First-principles data

When interstitial Cr at the perfect 60° dislocation in Si (Fd-3m) (Burgers vector 1/2⟨110⟩, line along ⟨110⟩, glide plane (111), core structure: glide set, with a 5/7 ring and its core atoms paired along the line, one defect per 15.4 Å of line) is calculated with HSE06 on r²SCAN geometries (remark: the same calculation in r2SCAN missed its lab check), the defect–dislocation binding energy at E_F = E_V + 0.23 eV, positive for attraction is 0.66 eV and the defect–dislocation binding energy at E_F = E_V + 0.73 eV, positive for attraction is 0.66 eV.

When Cl interstitial at the 1/2⟨111⟩ 71° mixed dislocation in cubic molybdenum (Im-3m, No. 229) (b = 1/2⟨111⟩, line direction ⟨111⟩, slip plane (110), defect spacing of 8.1 Å along the line) is calculated with RPBE on PBEsol geometries (remark: the same calculation in r2SCAN missed its lab check in other metals), the binding energy to the dislocation (positive = attractive) is 4.61 eV.

When N substituting for C at the 90° C-core basal Shockley partial in hexagonal carborundum (P63mc, No. 186) (4H polytype, Burgers vector 1/3⟨1-100⟩, line along ⟨11-20⟩, glide plane (0001), core structure: glide set, with the double-period reconstruction, one defect per 12.3 Å of line) is calculated with r²SCAN (remark: this method missed its lab check in Si), the dislocation binding energy of the defect with charge +1, positive if attractive is 0.52 eV.

We ran r²SCAN on Te on As's site at the As core of the 30° Shockley partial in GaAs (F-43m) (Burgers vector 1/6⟨112⟩, line along ⟨110⟩, glide plane (111), core structure: glide set, with its core atoms paired along the line, one defect per 16.0 Å of line) (remark: this method missed its lab check in Si; the core shifts or is rebuilt, so it depends on the defects' spacing; includes the potential of a charged line, which depends on the cell) and found that its segregation energy from the bulk (charge state +1) to the dislocation core (charge state -1), Fermi level at mid-gap, sign chosen so that positive means attraction is 0.50 eV and its dislocation binding energy of the defect with charge +1, positive if attractive is 0.05 eV.